Crystal; Symmetry; Case; Functional; Remark; Result
zinc-blende GaP; F-43m; Al migration by the vacancy mechanism, path: the lowest for long-range travel, on Ga's site, paired with a vacancy of Ga, charge -3; DFT (r2SCAN); "a rival form or path lies close; not checked against measurements"; "activation energy for migration under hydrostatic strain, volume change -1.5% 2.080 eV; activation energy for migration under hydrostatic strain, volume change +1.5% 2.076 eV; lowest migration barrier over all orientations under -2% biaxial strain in the (001) plane 1.881 eV; lowest migration barrier over all orientations under +2% biaxial strain in the (001) plane 1.930 eV; minimum hopping barrier among orientations at ε = -1% under uniaxial stress σ ∥ [110] 2.013 eV; minimum hopping barrier among orientations at ε = +1% under uniaxial stress σ ∥ [110] 2.045 eV"
amorphous MoO3 with 4.1 OH/nm² (model of the native oxide on Mo); -; "reaction Hacac → acac* + H* (by O-H scission; Hacac = acetylacetone (enol)), slab cell with a surface area of 1.46 nm²"; optB88-vdW//r²SCAN+rVV10; "r2SCAN+rVV10 missed its lab check on barriers; a structure isn't fully relaxed; one patch of a glass that a learned potential made"; ΔE‡ (from the adsorbed state) 0.48 eV
gas-phase reaction V(O)Me3 → V(O)Me2 + Me; -; -; a collision-limit estimate on ωB97M(2)//PBE0-D3(BJ); not checked against measurements; "log10 of an upper bound on the high-pressure rate constant in s⁻¹ at 200 °C -10.2; log10 of an upper bound on the high-pressure rate constant in s⁻¹ at 300 °C -5.2; log10 of an upper bound on the high-pressure rate constant in s⁻¹ at 400 °C -1.7"
Si(100)-(2×1), with one OH and one H on each dimer, and every OH on the same side of the row; -; reaction O-H* + SiH3(NiPr2) → O-SiH3* + HNiPr2 (first ligand exchange), 1.18 nm² cell; RPBE//r²SCAN+rVV10; r2SCAN+rVV10 missed its lab check on barriers; "transition-state energy above the adsorbed reactants 0.39 eV; saddle-point energy relative to the reactant asymptote 0.77 eV; reverse energy barrier from the product state before desorption 0.93 eV; overall energy barrier including desorption (largest rise from any state to a subsequent one) 0.77 eV"
the gas-phase ligand exchange Rh(hfac)(CO)2 + AlH3 → RhH(CO)2 + AlH2(hfac); -; hfac: hexafluoroacetylacetonate; transition-state theory with Eckart tunneling on PW6B95-D3(BJ)//ωB97X-D3(BJ); "not checked against measurements; in ωB97M-V at 300 °C it's limited by collisions, so only an upper bound; overstated, as the saddle lies below the reactants; the pair may be trapped as a complex"; "log10 k at 100 °C (high-pressure limit, k in cm³ molecule⁻¹ s⁻¹) -9.4; log10 k at 200 °C (high-pressure limit, k in cm³ molecule⁻¹ s⁻¹) -9.3; log10 k at 300 °C (high-pressure limit, k in cm³ molecule⁻¹ s⁻¹) -9.3; log10 k at 400 °C (high-pressure limit, k in cm³ molecule⁻¹ s⁻¹) -9.2"
cubic RuSi; Pm-3m, #221; F at a vacancy trap on the Ru sublattice, 3 Si and 1 Ru around the fluorine atom; RPBE on rescaled r²SCAN geometries; not checked against measurements; "interstitial F–vacancy binding energy without zero-point correction (positive = attractive) 2.74 eV; Eb(F–vacancy) for interstitial F (positive = bound, incl. r²SCAN ZPE) 2.77 eV"
clean Si(001)-2×1 with one C atom at the nearest top-layer site of the same type, not bonded to the site; -; reaction Si2H6(g) → Si2H5* + H* (dissociative adsorption) at the two atoms of one dimer (bare Si and bare Si), lateral cell area of 2.36 nm²; transition-state theory on r²SCAN+rVV10; this method missed its lab check on barriers; "log₁₀ of the rate of crossing the barrier from the gas, per free site, in s⁻¹, at p = 1 Torr and T = 400 °C 4.6; log₁₀ of the rate of crossing the barrier from the gas, per free site, in s⁻¹, at p = 1 Torr and T = 600 °C 4.0; log₁₀ of the rate of crossing the barrier from the gas, per free site, in s⁻¹, at p = 1 Torr and T = 800 °C 3.6; log₁₀ of the rate of crossing the barrier from the gas, per free site, in s⁻¹, at p = 1 Torr and T = 1000 °C 3.4; log10 of the surface reaction rate constant in s⁻¹, starting from the adsorbed state, at 400 °C 11.2; log10 of the surface reaction rate constant in s⁻¹, starting from the adsorbed state, at 600 °C 11.4"
thermal ALD of Ir on Ir(211) from Ir(acac)(CO)2, then HCOOH; -; doses: 10 Pa for 2 s then 100 Pa for 10 s, with 5 s purges, acac: acetylacetonate; a mean-field microkinetic model on r²SCAN+rVV10//rev-vdW-DF2 (worse than guessing on published processes); "this model missed its lab check; every site acts as a step edge in the model; the precursor already loosens a ligand as it lands; the model has no sink for the precursor's carbon, so any that stays limits growth; no sign that the precursor is stable"; highest temperature of the ALD window, scanned from 50 to 400 °C 400 °C
MnP-type PtSi(010) / 4 atomic planes of hcp Ru(0001) / MnP-type PtSi(010) junction; -; layers named in order from the bottom, domain matching 3:16:3 in surface cells, strain within 3.1%, close-packed rows offset in azimuth by 8° then 8° relative to the preceding layer; DFT (r2SCAN); "an idealized interface; a lower structure may exist"; "interlayer spacing (between the Ru and the upper PtSi) 2.15 Å; min. interfacial d(Ru-Si) (Ru layer to top PtSi) 2.36 Å; min. interfacial d(Ru-Pt) (Ru layer to top PtSi) 2.63 Å"
clean β-Ga2O3(010) surface; -; "C atom (in C5H7O2; bonded to O and 2 C; one of 2 alike) of reacted acetylacetone (enol) (split into C5H7O2 (on Ga) and H (on O)), surface concentration Γ = 0.73 nm⁻²"; HSE06 ΔSCF on r²SCAN+rVV10 geometries; "its lab check passed, but had no case like this; the surface is metastable, as it has a lower form; other products may be lower; less sure, as electrons probably drifted into a level that the hole pulls down"; C 1s XPS binding energy referred to the vacuum level of the surface before adsorption and calibrated to a single measured peak 293.58 eV
hydroxyl-terminated α-Al2O3(0001) (15.3 μ-OH/nm²); -; "band of the bend of OH bonded to two Al and Mo (the 3rd highest in wavenumber of 4 such; one mode per cell) at the reacting site after the step O-H* + MoOCl4 → O-MoOCl3* + HCl, A_cell = 1.4 nm²"; rev-vdW-DF2; "not checked against measurements; the product may have lower forms"; surface-normal component of the infrared intensity per cell 0.3 km/mol
OSiO(a) → SiO(a) + O(a) on the Si-terminated (10-12) face of TaSi2; -; -; RPBE//rev-vdW-DF2; "not checked against measurements; the surface itself rearranges"; reaction energy relative to isolated adsorbed species, without coadsorbate interactions -0.27 eV
rutile TiO2 with 2 Ti replaced by Y and 1 by Mo in a supercell of 8 formula units; -; most stable configuration found, fully relaxed cell, orthorhombic Imm2, parent rutile axes with a ≤ b; r²SCAN+rVV10; not checked against measurements; "a-axis lattice constant 4.753 Å; b lattice parameter 4.753 Å; cell length c 3.175 Å; Vf.u. 35.74 Å3; max. cell-angle deviation from 90° 4.9 degrees"
cobalt cluster (n = 6) on a bare theta-phase TaN(0001) substrate with an tantalum-terminated surface; -; minimum-energy piled-up or vertical arrangement; DFT (PBEsol); -; "minimum Co–Co distance within the cluster 2.18 Å; d_min(Ta_surf) 2.40 Å; Q_Bader of the cluster -2.10 e; cluster net spin magnetic moment from Hirshfeld analysis 7.5 μ_B; adhesion energy relative to the free cluster frozen in its supported geometry (positive = bound) 16.63 eV"
β-Si3N4; -; interstitial Au atom (Au_i), charge -2, spin 1/2, about Cs symmetry, nucleus: Au with 4 Si at 2.54 to 2.68 Å and 7 N at 2.65 to 2.88 Å, part of the defect, 2.68 Å from the atom with the most spin; PBEsol on HSE06 geometries; this charge is never the stable one; ∫(ρ↑ − ρ↓) dV over the atom's Voronoi cell 0.086 electrons
C2H6(a) → C2H5(a) + H(a) on the Al-terminated (100) face of RuAl; -; -; r²SCAN+rVV10//rev-vdW-DF2; not checked against measurements; reaction energy relative to isolated adsorbed species, without coadsorbate interactions 0.27 eV
CrCp2 adsorbed on α-cristobalite SiO2(101) with 4.9 single silanols per nm²; -; 0.61 intact molecules per nm²; r²SCAN+rVV10; -; "distortion energy of the surface on adsorption 0.15 eV; deformation energy of the adsorbate 0.03 eV; interaction energy of the deformed adsorbate and surface -0.92 eV; nonlocal correlation contribution to the adsorption energy (dispersion) -0.40 eV"
cleavage of the ZrH3–Cl bond in gas-phase ZrH3Cl; -; -; CCSD(T)//ωB97X-D3(BJ); not checked against measurements; ΔE_diss(0 K) 5.30 eV
H-covered Si(001)-2×1, with one Sn atom just under the site; -; reaction H* + H* → H2(g) (recombinative desorption) at the two atoms of one dimer (Si-H and Si-H), 2.36 nm² cell; transition-state theory on rev-vdW-DF2//r²SCAN+rVV10; r2SCAN+rVV10 missed its lab check on barriers; "log10[k(400 °C)/s⁻¹] -4.3; log10[k(600 °C)/s⁻¹] -0.3; log10[k(800 °C)/s⁻¹] 2.3; log10[k(1000 °C)/s⁻¹] 4.1"
parallel bilayer of SnS2 on H-MoTe2 in AbA AbC stacking; -; stacking notation starts at the bottom, capitals mark anions, common in-plane lattice imposed on the layers; rev-vdW-DF2; "not checked against measurements; rough, as the gap is nearly or fully closed; sensitive to the choice of valence shells"; "stacking energy referenced to AbA BcA 94.57 meV per unit cell; vertical distance between the nearest atomic planes of adjacent layers 3.838 Å"
Zn_Ge in free-standing puckered monolayer GeSe; -; -; r²SCAN+rVV10 with spin–orbit coupling; such values missed their lab check; "(-/0) charge transition level above the VBM 1.60 eV; (-/0) charge transition level below the CBM -0.03 eV; ε(0/-1) vs. vacuum -3.37 eV"
interstitial O in amorphous In-Ga-Zn-O with an In:Ga:Zn atomic ratio of 4:1:1; -; peroxo species when q = 0, r(O–In) = 2.22, 2.30, 2.30 Å and, for the partner atom, r(O′–In) = 2.16, 2.17 Å; DFT (r2SCAN); "a learned potential made the glass; not checked against measurements, and a related check on crystals missed; a single hole may be bound too weakly; one site in one model; includes a lasting rearrangement of the glass"; "(-/0) charge transition level below the CBM 0.04 eV; (2-/-) charge transition level below the CBM 0.67 eV; (-/0) charge transition level above the VBM 1.03 eV; (2-/-) charge transition level above the VBM 0.40 eV"
W(CO)6/Cu(111), clean surface; -; coverage 1.14 per nm², reacted: split into WC5O5 (on Cu) and CO (on Cu), 1 W-C bond opened; r²SCAN+rVV10; "this method missed its lab check; other products may be lower"; ΔE_ads, reactive, from the gas phase (exothermic < 0) -1.73 eV
O_i defect in amorphous In-Zn oxide, cation ratio In:Zn = 1:3; -; at a site where it rests at charge 0 as a peroxide ion, with O bonded to Zn at 1.94 Å, Zn at 2.08 Å, Zn at 2.15 Å, and O bonded to Zn at 1.99 Å, Zn at 2.14 Å, Zn at 2.29 Å, Fermi level at the conduction band minimum, against ½O2; hybrid DFT (HSE06); "a learned potential made the glass; not checked against measurements, and a related check on crystals missed; one site in one model"; charged-state formation energy (q = 0) 0.81 eV
interstitial O in amorphous In-Ga-Zn oxide (In:Ga:Zn = 2:1:3); -; at a site where it rests at charge 0 as a peroxide ion, with O bonded to Zn at 1.90 Å, Zn at 2.05 Å, and O bonded to Zn at 2.08 Å, Zn at 2.12 Å, In at 2.14 Å, Fermi level at the conduction band minimum, against ½O2; HISS; "a learned potential made the glass; not checked against measurements, and a related check on crystals missed; a single hole may be bound too weakly; one site in one model"; charged-state formation energy (q = -1) -0.68 eV
an O vacancy near the interface of Hf0.5Zr0.5O2/SiO2 on Si(001); -; 2.8 Å into the amorphous Hf0.5Zr0.5O2 from interface 3, the second interface of SiO2 with Hf0.5Zr0.5O2, at a site bonded to 1 Hf + 3 Zr; HISS; "one site in one model; a metastable level in HSE06; the defect moves or rebonds away from this site; a lower structure may be missing; the same calculation in HSE06 missed its lab check"; thermodynamic transition level ε(+2/+1) relative to the Si valence band maximum 1.26 eV
B4 ZnO; -; substitutional Ge on the Zn site (GeZn); DD-RSH-CAM; -; "shortest Ge–O bond length, q = +2 1.76 Å; off-centre displacement of the Ge atom at charge +2 0.01 Å"
Ti2SnC MAX phase; P63/mmc, #194; cell and coordinates from the r²SCAN meta-GGA; r²SCAN with spin–orbit coupling + Boltzmann transport with a constant mean free path; "the same calculation in r2SCAN missed its lab check; so anisotropic that a polycrystal's value can lie far from the mean"; "ordinary low-field Hall coefficient RH for B ∥ a at 295 K (negative for electrons) -1.72 ×10⁻¹⁰ m³/C; RH (ordinary, B → 0, B ∥ c, T = 295 K, negative if electron-like) -1.13 ×10⁻¹⁰ m³/C; ordinary RH at 295 K (low-field limit, directional average, negative if electron-like) -1.52 ×10⁻¹⁰ m³/C"
α-quartz GeO2; P3121; As on Ge's site, with the pure elements as reservoirs; r²SCAN with HSE06 band edges; not checked against measurements; "defect formation energy E^f for a mid-gap Fermi level 1.31 eV; lowest-formation-energy charge state at midgap 1 e"
SiI2 on Si-terminated CoSi2(111); -; -; detailed balance with unit sticking on optB88-vdW//rev-vdW-DF2; the same calculation in rev-vdW-DF2 missed its lab check on binding energies; "log10(k_des/s⁻¹) at 200 °C -7.0; log10(k_des/s⁻¹) at 300 °C -2.8; log10(k_des/s⁻¹) at 400 °C 0.1"
Si2N2O on Si(001); -; "Si atom (bonded to 2 O at 1.58 to 1.59 Å and 2 N at 1.68 to 1.69 Å; 4.1 Å into the amorphous Si2N2O from the interface) in a stack"; HSE06 ΔSCF; "atoms' shifts narrowly missed their lab check; one small model of the interface; the frozen core made Si's shifts 12% too large in test molecules; includes this model's interface dipole"; Si 2p core-electron binding energy shift (ΔCEBE), with the average inside the silicon set to zero 2.51 eV
gaseous LaI2; -; name: lanthanum diiodide; PBE0-D3(BJ)//ωB97X-D3(BJ); -; vertical ionisation energy (VIE) 5.90 eV